Crystal & Space group & Case & Theory & Remark & Result \\
\hline
non-crystalline In–Ga–Zn oxide with [In]:[Ga]:[Zn] = 5:1:6 & - & Zn atom (neighbours O at 1.92, 1.94, 1.97 and 2.03 Å; nearest metal Zn at 2.89 Å; 2.39 Å from the defect) at interstitial H (charge +1; as a hydroxyl; nearest metals Zn at 2.4 Å, Zn at 2.6 Å, In at 2.7 Å, In at 2.9 Å and Zn at 3.0 Å) & r²SCAN & such values missed their lab check; a learned potential made the glass & quadrupole coupling C_Q of ⁶⁷Zn 13.0 MHz; field-gradient asymmetry η 0.76 \\
Co & P63/mmc & cleavage through a sheet of Sb on Co sites in the (0001) plane, 4.78 Sb per nm² or 1 per 4 primitive cells of the plane, neutral cell, cut between atomic planes 1.98 Å apart & GGA-PBEsol & - & largest atomic magnetic moment (at a rigid opening of 2.2 Å) 1.78 μB; largest atomic magnetic moment (rigidly separated, far apart) 1.78 μB \\